Crystal, Symmetry, System, Method, Remark, Result
MoWSi4, P4/nmm, -, v2-sregTM, -, electronic density of states near the Fermi level (within about 0.4 eV) 0.104 states/eV per atom
S3Se5Ti3V, P3m1, "+3% strain along the [1-100] axis, no transverse cell relaxation", rev-vdW-DF2, -, electronic density of states near the Fermi level (within about 0.4 eV) 0.529 states/eV per atom; near-EF spin polarization -8.82 %; highest spin moment of any atom 0.732 μ_B; strain energy Es 7.167 meV per atom; uniaxial stress σ (positive in tension) 3.785 GPa
CsF3Ni, Pm-3m, -, LDA, not the ground state; doubtful: it includes the strain energy of another functional's geometry, formation energy per atom -2.34 eV per atom
ordered Hf2.5Ti0.5Rh4In, P2/m, +1.2% (100) biaxial strain, r2SCAN, -, unit cell dimension a 7.872 Å; unit-cell edge length b 4.563 Å; unit-cell parameter c 8.149 Å; density 12.13 g/cm³; average nearest-neighbor distance 2.672 Å; shortest In nearest-neighbour distance 2.774 Å